First-principles data

BaSn2S4 (space group Pnma), (100) surface, ending in SnS over 2 S, from the bulk band edges
functional: r2SCAN+rVV10
ionization potential: 5.39 eV

ScSn3 (space group Cmcm), (110) surface, ending in Sc over Sn
functional: r²SCAN
surface energy: 0.85 J/m2

ErBi₂O₄Cl (space group P4/mmm, #123), Sn at the Bi position
functional: r2SCAN with HSE06 band edges
zero phonon line (hole capture at charge -1): 1.73 eV
relaxation energy (hole capture at charge -1): 0.87 eV
mean phonon energy (hole capture at charge -1): 41 meV
lower bound on the Huang Rhys factor (hole capture at charge -1): 21.1
classical barrier to nonradiative capture (hole capture at charge -1): 0.21 eV
emission peak if radiative (hole capture at charge -1): 0.85 eV

YAgSe₂(010) surface (space group P2₁2₁2₁, #19), Se termination above Se and YAg, from the bulk band edges
functional: r²SCAN
electron affinity: 4.41 eV

BaMg₂P₂ (space group P3̄m1, #164), Ba self-interstitial
functional: r2SCAN+rVV10 with HSE06 band edges
remark: further charges may be stable
transition level above valence band (+2/+1): 1.68 eV
transition level below conduction band (+2/+1): 0.11 eV
transition level above valence band (+1/0): 1.76 eV
transition level below conduction band (+1/0): 0.03 eV

Sb₂Te₂S (space group R3̄m, #166), Sb vacancy, in the growth that favours it most
functional: r2SCAN+rVV10 with HSE06 band edges
formation energy with Fermi level at valence band top (charge +1): 1.00 eV
formation energy with Fermi level at valence band top (charge 0): 0.79 eV
formation energy with Fermi level at valence band top (charge -1): 0.79 eV
formation energy with Fermi level at valence band top (charge -2): 0.79 eV
formation energy with Fermi level at valence band top (charge -3): 0.80 eV

CuMgVO₄ (space group Cmcm, #63), Pr at the Cu position
functional: r2SCAN with HSE06 band edges
remark: further charges may be stable
unpaired electrons outside 4f shells (charge +2): 0.00
unpaired electrons outside 4f shells (charge +1): 1
unpaired electrons outside 4f shells (charge 0): 2

ordered InTe₀.₅Se₀.₅(0001) surface (space group P6̄m2, #187), Te termination above In, from the bulk band edges
functional: HSE06
electron affinity: 4.58 eV

stannite Cu₂ZnGeS₄(001) surface, a half layer of Cu termination above 2 S
functional: r²SCAN
surface energy: 0.49 J/m2

diamond cubic Si (space group Fd-3m), Bi on Si's site next to Pt on Si's site
functional: r²SCAN
binding energy (positive if they attract) (Bi_Si(+1) + Pt_Si(0) → Bi_Si–Pt_Si(+1)): 0.08 eV
binding energy (positive if they attract) (Bi_Si(+1) + Pt_Si(-1) → Bi_Si–Pt_Si(0)): 0.40 eV

Sc₀.₂₅In₀.₇₅TaO₄ (space group P2/c, #13), random solid solution
functional: r²SCAN
mean nearest neighbour distances (In–O): 2.17 Å
mean nearest neighbour distances (Sc–O): 2.13 Å

AgMgVO4 (space group Pnma), Ag vacancy
functional: r2SCAN with HSE06 band edges
remark: further charges may be stable
unpaired electrons (charge 0): 1
unpaired electrons (charge -1): 0.00

PoO₂ (space group Fm3̄m, #225), Li interstitial defect, in the growth that favours it most
functional: r2SCAN with HSE06 band edges
formation energy with Fermi level in mid gap: 0.86 eV

ErAsTe(001) surface (space group Pnma, #62), Er termination above Te, from the bulk band edges
functional: r²SCAN
remark: 4f levels left out
electron affinity: 4.17 eV

SrCu2GeSe4 (space group Ama2), F on Se's site, site 4b at 0.25 0.05 0.25, in the growth that favours it most
functional: r2SCAN with HSE06 band edges
formation energy with Fermi level in mid gap: 2.17 eV

Ce₂IrIn₈(001) surface (space group P4/mmm, #123), CeIn termination above 2 In and, on the other side, 2 In termination above CeIn
functional: r²SCAN
mean surface energy: 0.86 J/m²
mean tensile surface stress averaged over directions: 1.1 N/m

Y₃ScO₆ (space group R3̄, #148)
functional: r²SCAN
volume: 14.1 Å³/atom

Sr₂NiPt₃Al₄(101) surface (space group P4̄m2, #115), a half layer of Sr termination above PtAl
functional: r²SCAN
work function: 2.93 eV

3R-MoS₂ (space group R3m, #160), neutral S vacancy, site 3a at 0 0 0.25, S-rich
functional: r2SCAN+rVV10
unrelaxed formation energy: 3.25 eV
change of net moment: 0.0 μB

BaZn(CO₃)F₂ (space group P6₃/m, #176), Li at the Zn position
functional: HSE06
remark: further charges may be stable
transition level above valence band (0/-1): 0.81 eV
transition level below conduction band (0/-1): 6.34 eV

K₂PtBr₄(111) surface (space group P4/mmm, #123), Br termination above K₂PtBr₂
functional: r2SCAN+rVV10
surface energy: 0.21 J/m2

Sr₂MgPt₄Sn₃(100) surface (space group P4̄m2, #115), SrMgPt₂Sn termination above SrPt₂Sn₂
functional: r²SCAN
work function: 3.52 eV

RbYO₂ (space group R3̄m, #166), Mg at the Y position
functional: HSE06
remark: further charges may be stable
transition level above valence band (+1/-1): 0.98 eV
transition level below conduction band (+1/-1): 4.18 eV

WN₂ (space group Fd3̄m, #227), O at the N position, in equilibrium with the phases into which the crystal would decompose
functional: r2SCAN with HSE06 band edges
remark: further charges may be stable
formation energy with Fermi level at valence band top (charge +1): -1.31 eV
formation energy with Fermi level at valence band top (charge 0): 0.06 eV